Simulation summary

Task: estimate the optB88-vdW result for P_Se (next to 2 Ti and 1 Zr) in ordered Zr0.5Ti0.5SeTe (#6) (site fraction 1/8) (remark: doubtful: it includes the strain energy of another functional's geometry).
Answer: substitution energy 1.27 eV

Task: estimate the r2SCAN result for Sn_Ga in Ga1 In2 Sb3 (#8) (site fraction 1/5) (remark: doubtful).
Answer: substitution energy 0.64 eV

Q: What does PET-OMat-S+D3(BJ) (machine-learned potential) give for P_S in ordered AlSe0.5S0.5 (#187) (site fraction 1/8)?
A: The substitution energy is 2.04 eV.

Task: estimate the MACE-MPA-0 (machine-learned potential) result for vanadium replacing Re (next to 3 As, 3 Re and 3 S) in As6 Re4 S3 (#160) (site fraction 1/8).
Answer: substitution energy -0.29 eV

Q: What does r2SCAN+rVV10 give for S substituting for Te (site 5 of 7) in GeBi2Sb2Te7 (P3m1) (1 in 21) (remark: doubtful: it includes the strain energy of another functional's geometry)?
A: The substitution energy is -0.12 eV.

Task: estimate the r2SCAN+D3(BJ) result for Sc_Mo (site 2 of 4) in ordered MoS0.75Se1.25 (#156) (site fraction 1/12).
Answer: substitution energy -0.29 eV

Q: What does SevenNet-l3i5 (machine-learned potential) give for C_N (next to 3 In and 3 Sc) in ordered Sc0.75In0.25N (#166) (site fraction 1/16)?
A: The substitution energy is 2.41 eV.

Task: estimate the r2SCAN+D3(BJ) result for Bi_Ti in Mo1 S3 Se1 Ti1 (#156) (site fraction 1/4).
Answer: substitution energy 5.46 eV